Simulation summary

1. H2* → 2 H* on aluminum-terminated Al3Ta(110) precovered with 17.2 aluminum atoms per square nanometre, cell cross-section 1.4 nm^2: rev-vdW-DF2 hydrogen–hydrogen distance in the transition structure (bond being broken) 1.33 Å, imaginary frequency of the transition state (magnitude, rigid slab) 1072 cm⁻¹, Q_ads^TS (Bader, net) -1.00 e, ZPVE correction to the forward barrier height -0.08 eV
2. H2* → 2 H* on NH-precovered Ir(111) (7.8 NH/nm²), cell cross-section 1.03 nm^2: rev-vdW-DF2 (remark: the layer has a lower arrangement that the search missed; the barrier may be too high, as the path starts above the reactants' lowest state; counts from the reactant's rearranged layer; the top may be too high, as its layer is in a higher form than the reactant's; the saddle is mainly another motion than the bond's breaking) hydrogen–hydrogen distance in the transition structure (bond being broken) 0.78 Å, imaginary frequency of the transition state (magnitude, rigid slab) 363 cm⁻¹, Q_ads^TS (Bader, net) -0.01 e, ZPVE correction to the forward barrier height -0.03 eV
3. adsorbed H2 reacting with adsorbed Cl to give adsorbed HCl plus adsorbed H on the Al/Rh-terminated (110) surface of RhAl precovered with 6.9 Cl per nm², cell cross-section 1.01 nm^2: rev-vdW-DF2 hydrogen–hydrogen distance in the transition structure (bond being broken) 1.28 Å, H-Cl bond length in the transition state (forming bond) 1.45 Å, imaginary frequency of the transition state (magnitude, rigid slab) 222 cm⁻¹, Q_ads^TS (Bader, net) -0.36 e, ZPVE correction to the forward barrier height -0.09 eV